When a substrate-free ZrO2 film with a thickness of 5 cation layers, cut parallel to the (111) plane of the polar Pca21 crystal (polar axis c, with 2 H2O taken up on each face per 46 Å² cell) is calculated with one-shot HSE06 on r2SCAN+rVV10 orbitals and geometries (remark: not checked against measurements; it may have no barrier to the lower form; sensitive to the arrangement of H; only metastable; the k-mesh can miss a band edge), the electron affinity (from the bulk band edge, polarization's positive face) is 1.67 eV and the electron affinity (from the bulk band edge, polarization's negative face) is 2.95 eV.

When an unsupported (001) nanosheet comprising 6 cationic layers of t-Hf0.5Zr0.5O2 (P42/nmc) (indexed on a 3.6 × 3.6 × 5.2 Å cell, Hf and Zr in alternate planes, with 1 × (O replaced by NH) on each face per 26 Å² cell) is calculated with one-shot HSE06 on r2SCAN+rVV10 orbitals and geometries (remark: not checked against measurements; sensitive to the arrangement of H; the k-mesh can miss a band edge), the electron affinity (from the bulk band edge, mean of both faces) is 1.90 eV.

When a free-standing (-111) film of 8 cation layers cut from monoclinic (P21/c) HfO2 (with 4 × (O replaced by 2 F) on each face per 44 Å² cell) is calculated with one-shot HSE06 on r2SCAN+rVV10 orbitals and geometries (remark: not checked against measurements; the k-mesh can miss a band edge), the electron affinity (from the bulk band edge, mean of both faces) is 4.96 eV.